First-principles data

Compound, Space group, System, Method, Remark, Result
ReFe4, "Fmmm, #69", -, r²SCAN, -, density 10.86 g/cm3; crystal binding energy relative to isolated atoms 5.20 eV atom⁻¹; electronic density of states at the Fermi level N(E_F) 0.64 per eV per atom
ScNb3Fe8, "P-3m1, #164", -, r²SCAN, -, net magnetization 1.4 μB/atom
Lu3MgZrN5, Cm, -, r²SCAN, -, mean atomic volume 13 A^3/atom
Pb9Ti5O28, "P-1, #2", -, HSE06 with spin-orbit coupling, -, calculated band gap E_g 2.3 eV
LaAl2PBr6, P2/c, -, r2SCAN+rVV10, -, net magnetization 0.0 μB/atom
PdSnGe, "P4/nmm, #129", -, r²SCAN, -, density 8.08 g/cm3; E_compound − E_competing phases 124 meV per atom; crystal binding energy relative to isolated atoms 3.96 eV atom⁻¹; electronic density of states at the Fermi level N(E_F) 0.36 per eV per atom
MoBe2C2, P63/mmc, -, r²SCAN, -, modulus of rigidity (G) 247 GPa; Young's modulus (Y) 572 GPa
Zn5Cr2N7, "Cc, #9", (101) surface plane, r²SCAN, -, surface energy per unit area 1.3 J m-2
Na2Si, "Fd-3m, #227", -, r²SCAN, -, mean atomic volume 28 A^3/atom
SrRu2Si, "I4/mmm, #139", -, r²SCAN, -, formation enthalpy -0.1 eV atom⁻¹
SrCa2H6, "Pnma, #62", -, HSE06, -, calculated band gap E_g 4.0 eV
Cr2CuAs2, "Immm, #71", -, r2SCAN+rVV10, the magnetic order is undecided, maximum local magnetic moment 2.97 μ_B; J_s 0.00 T; modulus of the electron spin polarization P(E_F) 0.00 %; energy advantage of parallel spin alignment over the best alternative arrangement -68 meV per magnetic atom